With rev-vdW-DF2, we obtain for the band of the scissor of CH2 bonded to C and N (mixed with the antisymmetric deformation of CH3 bonded to C; 2 modes per cell) at the reacting site after the step Si-H* + Hf(NEtMe)4 → Si-Hf(NEtMe)3* + HNEtMe on H/Si(111) at 1 ML coverage (one H atop each surface Si) (1.2 nm² cell) (remark: not checked against measurements; the product may have lower forms) an IR intensity per cell with the field normal to the surface of 0.8 km/mol.

With GGA-PBEsol, we obtain for the band of the Ge-O stretch of OH bonded to Ge (one mode per cell) at the reacting site after the step O-H* + Hf(NMe2)4 → O-Hf(NMe2)3* + HNMe2 on OH/H-terminated Ge(100)-(2×1) (one of each per dimer, all OH on the same side of the dimer row) (1.3 nm² cell) (remark: not checked against measurements; the product may have lower forms; rough, from few k-points) an IR band intensity per simulation cell (sum over both field directions parallel to the surface) of 22 km/mol.

With GGA-PBEsol, we obtain for the band of the O-H stretch of hydrogen-bonded OH bonded to Si (the 2nd highest in wavenumber of 3 such; one mode per cell) at the reacting site after the step O-H* + Si(nPr)(OMe)3 → O-Si(nPr)(OMe)2* + MeOH on α-cristobalite SiO2(101) surface with 4.9 single silanol groups per nm² (1.6 nm² cell) (remark: not checked against measurements; the product may have lower forms; rough, from few k-points) an IR band intensity per simulation cell (sum over both field directions parallel to the surface) of 1200 km/mol.

With rev-vdW-DF2, we obtain for the band of the symmetric Mo-N stretch of NH2 bonded to two Mo (mixed with the skeletal bend at Mo bonded to 10 Mo and N; one mode per cell) at the reacting site after the step NH3 → NH2* + H* (NH3 dissociates at a bond to H) on clean Mo(110) surface (1.1 nm² cell) (remark: not checked against measurements; the product may have lower forms) an IR intensity per cell with the field normal to the surface of 0.6 km/mol.

Calculations on the band of the scissor of NH2 bonded to Si (2 modes per cell) at the reacting site before the step N-H* + SiMe3Cl → N-SiMe2Cl* + CH4 on β-Si3N4(0001) with 6.0 NH2/nm² and 6.0 NH/nm² (1.5 nm² cell) with HSE06-D3(BJ) (remark: not checked against measurements) yield an IR intensity per cell with the field normal to the surface of 61 km/mol.

With GGA-PBEsol, we obtain for the band of the antisymmetric C-H stretch of CH3 bonded to Si (6 modes per cell) at the reacting site after the step SiMe3(NMe2) → SiMe3* + NMe2* on HfO2(-111) (monoclinic, clean surface) (1.3 nm² cell) (remark: not checked against measurements; the product may have lower forms) an IR intensity per cell with the field normal to the surface of 11 km/mol.

With r2SCAN+rVV10, we obtain for the band of the C-H stretch of CH bonded to two C (the lower in wavenumber of 2 such; 2 modes per cell) at the reacting site after the step O-H* + Hf(MeCp)2Me(OMe) → O-Hf(MeCp)2(OMe)* + CH4 on OH-terminated α-Al2O3(0001) with 15.3 bridging OH nm⁻² (1.4 nm² cell) (remark: not checked against measurements; the product may have lower forms) an IR intensity per cell with the field normal to the surface of 15 km/mol.

With rev-vdW-DF2, we obtain for the band of the torsion of NH2 bonded to Ga (the highest in wavenumber of 4 such; one mode per cell) on GaN(0001) covered by 3/4 ML NH2 + 1/4 ML NH3 at Ga atop sites (1.0 nm² cell) (remark: not checked against measurements; the slab has an unscreened polarization field) an IR intensity per cell with the field normal to the surface of 0.0 km/mol.